1. a-Ge23S50Te27: r2SCAN (remark: a learned potential made the glass) DC dielectric constant 11.2